formula & case & method & lowest zone-center optical phonon frequency (negative if imaginary) [cm^-1] \\
\hline
hexagonal cadmium selenide & +3% strain along the [0001] axis, no transverse cell relaxation & optB88-vdW & 29.22 \\